Calculated properties

| Compound | Space group | Case | Method | Calculated band gap [eV] |
|---|---|---|---|---|
| Li₄CuBr₅ | R3m, No. 160 | -1% uniaxial strain along [11-20] | DFT-HSE06 | 3.4 |
| Ga4N3P | R3m | - | DFT-r2SCAN | 0.0 |